Calculated properties

Q: What does HSE06 ΔSCF on r²SCAN geometries give for copper at the silicon position in sinoite (Si2N2O) (charge -3, atom: Si with 1 O at 1.55 Å and 3 N at 1.77 to 1.78 Å, 3.1 Å from the defect) (remark: such values missed their lab check; the frozen core may make Si's shifts 10 to 20% too large)?
A: The Si 2p core-level binding energy shift from the defect-free crystal is -2.83 eV.

Q: What does r²SCAN ΔSCF on HSE06 geometries give for a Si atom (bonded to 1 O at 1.67 Å, 2 Si at 2.36 to 2.37 Å and 1 Hf at 2.79 Å; 1.3 Å from the defect's centre; 0.4 Å into the Si from the interface) at an O vacancy (charge 0; 0.4 Å into the amorphous HfSiO4 from the interface) in a stack of HfSiO4 on (001) silicon (remark: atoms' shifts narrowly missed their lab check; one small model of the interface; the frozen core made Si's shifts 12% too large in test molecules)?
A: The Si 2p binding energy shift with respect to the average in the interior of defect-free silicon is 0.29 eV.

Q: What does PBEsol ΔSCF on HSE06 geometries give for a Si atom (bonded to 3 O at 1.60 to 1.97 Å and 1 Si at 2.39 Å; 0.9 Å from the defect's centre; 2.0 Å into the amorphous SiO2 from the interface at the N face (000-1) of GaN) at an O vacancy (charge 0; 2.7 Å into the amorphous SiO2 from the interface at the N face (000-1) of GaN) in a stack of slab of GaN with SiO2-covered polar faces (remark: atoms' shifts narrowly missed their lab check; one small model of the interface; the frozen core made Si's shifts 12% too large in test molecules)?
A: The core-level shift (CLS) of Si 2p from its mean binding energy inside the pristine (defect-free) amorphous SiO2 is -0.20 eV, the initial-state (IS) core-level shift ΔEIS of Si 2p, with the mean binding energy inside the defect-free amorphous SiO2 taken as zero is 0.73 eV and the screening contribution to the Si 2p binding-energy shift with respect to the average inside the a-SiO2 without the defect is -0.93 eV.

Q: What does PBEsol ΔSCF on r²SCAN geometries give for the complex formed by silicon at the hafnium position and aluminum at the hafnium position in ordered Hf0.5Zr0.5O2 [Pc, No. 7] (polar orthorhombic phase, Hf and Zr in alternate (001) planes, charge -1, atom: Si with 4 O at 1.64 to 1.69 Å, part of the defect) (remark: such values missed their lab check; the frozen core may make Si's shifts 10 to 20% too large)?
A: The Si 2p core-level binding energy shift relative to substitutional Si on the Hf site in charge state 0 is -0.42 eV.

Q: What does PBEsol ΔSCF on HSE06 geometries give for a Si atom (bonded to 1 H at 1.65 Å, 3 Si at 2.32 to 2.34 Å and 1 Ge at 2.58 Å; bonded to the added H; 6.6 Å into the Si0.5Ge0.5 from the interface) at interstitial H (charge -1; 7.5 Å into the Si0.5Ge0.5 from the interface) in a stack of Si0.5Ge0.5 biaxially strained to match the underlying Si(001) substrate (remark: atoms' shifts narrowly missed their lab check; one small model of the interface; the frozen core made Si's shifts 12% too large in test molecules)?
A: The ΔEB(Si 2p) with respect to the mean EB inside the Si0.5Ge0.5 without the defect is -0.42 eV, the silicon 2p chemical shift excluding final-state screening, referred to the average photoemission line inside the Si0.5Ge0.5 without the defect is -0.48 eV and the screening contribution to the Si 2p core-level shift, referenced to the average inside the Si0.5Ge0.5 without the defect is 0.06 eV.

Q: What does PBEsol ΔSCF on HSE06 geometries give for a Si atom (bonded to 1 H at 1.47 Å and 3 O at 1.60 to 1.64 Å; bonded to the added H; 1.3 Å into the amorphous SiO2 from the interface) at an O vacancy with added 2 H (charge 0; 0.6 Å into the amorphous HfO2 from the interface) in a stack of amorphous HfO2 on amorphous SiO2 (remark: atoms' shifts narrowly missed their lab check; one small model of the interface; includes a wider rearrangement of the stack; the frozen core made Si's shifts 12% too large in test molecules)?
A: The core-level shift (CLS) of Si 2p from its mean binding energy inside the pristine (defect-free) amorphous SiO2 is -0.27 eV, the initial-state (IS) core-level shift ΔEIS of Si 2p, with the mean binding energy inside the defect-free amorphous SiO2 taken as zero is 0.16 eV and the screening contribution to the Si 2p binding-energy shift with respect to the average inside the a-SiO2 without the defect is -0.43 eV.

Task: estimate the r²SCAN ΔSCF on HSE06 geometries result for a Si atom (bonded to 1 H at 1.78 Å and 4 C at 1.89 to 1.95 Å; bonded to the added H; 6.8 Å into the 4H-SiC from the interface) at interstitial H (charge -1; 6.8 Å into the 4H-SiC from the interface) in a stack of nitrided SiO2 on 4H-SiC(11-20) (remark: atoms' shifts narrowly missed their lab check; one small model of the interface; the frozen core made Si's shifts 12% too large in test molecules).
Answer: Si 2p CLS vs. the same atom with the defect absent -0.56 eV

Q: What does PBEsol ΔSCF on HSE06 geometries give for a Si atom (bonded to 3 O at 1.63 to 1.66 Å and 1 Si at 2.56 Å; 1.4 Å from the defect's centre; 3.2 Å into the amorphous SiO2 from the interface) at an O vacancy (charge 0; 2.2 Å into the amorphous SiO2 from the interface) in a stack of SiO2 on Si0.5Ge0.5(001) pseudomorphic to Si (remark: atoms' shifts narrowly missed their lab check; one small model of the interface; the alloy is an ordered stand-in; the frozen core made Si's shifts 12% too large in test molecules)?
A: The Si 2p CLS vs. the same atom with the defect absent is -0.80 eV, the initial-state contribution to the Si 2p core-level shift relative to the same atom without the defect is -0.04 eV and the contribution of final-state screening to the silicon 2p XPS shift compared with the same atom without the defect is -0.76 eV.

Task: estimate the PBEsol ΔSCF on HSE06 geometries result for a Si atom (bonded to 1 H at 1.49 Å and 3 Si at 2.27 to 2.36 Å; bonded to the added H; 2.0 Å into the Si from the interface) at a Si vacancy with added H (charge +1; 3.1 Å into the Si from the interface) in a stack of SiO2/Si(001) (model 3) (remark: atoms' shifts narrowly missed their lab check; one small model of the interface; atoms move off their sites; the frozen core made Si's shifts 12% too large in test molecules).
Answer: Si 2p CLS vs. the same atom with the defect absent 0.13 eV, initial-state contribution to the Si 2p core-level shift relative to the same atom without the defect 0.00 eV and contribution of final-state screening to the silicon 2p XPS shift compared with the same atom without the defect 0.13 eV

Q: What does r²SCAN ΔSCF give for the complex formed by strontium at the lanthanum position and silicon at the aluminum position in rhombohedral LaAlO3 [R-3c, No. 167] (charge 0, atom: Si with 6 O at 1.80 to 1.83 Å, part of the defect) (remark: such values missed their lab check; the frozen core may make Si's shifts 10 to 20% too large)?
A: The Si 2p core-level binding energy shift relative to substitutional Si on the Al site in charge state +1 is -0.11 eV, the Si 2p BE shift due to initial-state effects, relative to the Si-on-Al defect at q = +1 is -0.12 eV and the core-hole screening contribution to the Si 2p binding-energy shift with respect to substitutional Si_Al with charge +1 is 0.01 eV.

Q: What does PBEsol ΔSCF on r²SCAN geometries give for the complex formed by silicon at the zirconium position and fluorine at the oxygen position in baddeleyite (ZrO2) (charge -1, on the O site with 4 Zr at 2.15 to 2.27 Å, atom: Si with 3 O at 1.74 to 1.79 Å, part of the defect) (remark: such values missed their lab check; the frozen core may make Si's shifts 10 to 20% too large)?
A: The Si 2p core-level binding energy shift relative to substitutional Si on the Zr site in charge state 0 is -2.69 eV.

Task: estimate the HSE06 ΔSCF result for a Si atom (bonded to 3 Si at 2.35 to 2.41 Å and 1 Ge at 2.58 Å; 3.6 Å from the defect's centre; 7.7 Å into the Si0.75Ge0.25 from the interface) at a Ge vacancy (charge 0; 7.7 Å into the Si0.75Ge0.25 from the interface) in a stack of SiO2 on Si0.75Ge0.25(001) pseudomorphic to Si (remark: atoms' shifts narrowly missed their lab check; one small model of the interface; the alloy is an ordered stand-in; the frozen core made Si's shifts 12% too large in test molecules).
Answer: Si 2p CLS vs. the same atom with the defect absent 0.12 eV

Task: estimate the HSE06 ΔSCF on r²SCAN geometries result for the complex formed by gallium at the silicon position and chlorine at the carbon position in 4H-SiC (4H polytype, charge -2, on the C site with 4 Si at 1.88 to 1.90 Å and the Si site with 4 C at 1.88 to 1.89 Å, atom: Si with 3 C at 1.85 to 1.86 Å and 3 Si at 2.48 to 2.49 Å, 2.6 Å from the defect) (remark: such values missed their lab check; the frozen core may make Si's shifts 10 to 20% too large).
Answer: Si 2p BE shift referenced to the same crystallographic site in the pristine host -1.76 eV and Si 2p core-level binding energy shift relative to the average over Si sites in the perfect crystal -1.75 eV

Task: estimate the HSE06 ΔSCF result for a Si atom (bonded to 3 O at 1.59 to 1.90 Å and 1 Si at 2.35 Å; bonded to the added O; at the Si0.75Ge0.25/SiO2 interface at the channel's upper face) at a Si dangling bond (backed by one Ge, one O and one Si) with added O (charge +1; 0.2 Å into the Si0.75Ge0.25 from the Si0.75Ge0.25/SiO2 interface at the channel's upper face) in a stack of HfO2/SiO2 on strained Si0.75Ge0.25(001) with the in-plane lattice constant of Si (remark: atoms' shifts narrowly missed their lab check; one small model of the interface; the alloy is an ordered stand-in; the defect has rebonded away from its first site; the frozen core made Si's shifts 12% too large in test molecules).
Answer: Si 2p CLS vs. the same atom with the defect absent 2.13 eV

Q: What does r²SCAN ΔSCF give for the complex formed by tellurium at the phosphorus position and silicon at the gallium position in GaP (charge 0, atom: Si with 3 P at 2.29 Å and 3 Ga at 2.91 to 2.92 Å, part of the defect) (remark: such values missed their lab check; one k-point can split like atoms by about 0.3 eV; the frozen core may make Si's shifts 10 to 20% too large)?
A: The Si 2p core-level binding energy shift relative to substitutional Si on the Ga site in charge state +1 is -1.85 eV, the Si 2p BE shift due to initial-state effects, relative to the Si-on-Ga defect at q = +1 is -1.69 eV and the core-hole screening contribution to the Si 2p binding-energy shift with respect to substitutional Si_Ga with charge +1 is -0.16 eV.

Q: What does r²SCAN ΔSCF on HSE06 geometries give for a Si atom (bonded to 1 H at 1.48 Å, 2 N at 1.73 to 1.75 Å and 1 Si at 2.41 Å; bonded to the added H; 0.2 Å into the amorphous Si3N4 from the interface) at interstitial H (charge -1; 0.8 Å into the Si from the interface) in a stack of Si3N4 on (001) silicon (remark: atoms' shifts narrowly missed their lab check; one small model of the interface; the frozen core made Si's shifts 12% too large in test molecules; includes this model's interface dipole)?
A: The Si 2p binding energy shift with respect to the average in the interior of defect-free silicon is 0.68 eV.

Task: estimate the r²SCAN ΔSCF on HSE06 geometries result for a Si atom (bonded to 3 O at 1.61 to 1.62 Å and 1 Si at 2.33 Å; 1.2 Å from the defect's centre; 5.7 Å into the amorphous SiO2 from the interface) at an O vacancy (charge 0; 5.8 Å into the amorphous SiO2 from the interface) in a stack of orthorhombic Hf0.5Zr0.5O2(100) film on an amorphous SiO2 substrate (remark: atoms' shifts narrowly missed their lab check; one small model of the interface; the alloy is an ordered stand-in; the frozen core made Si's shifts 12% too large in test molecules).
Answer: Si 2p CLS vs. the same atom with the defect absent -0.72 eV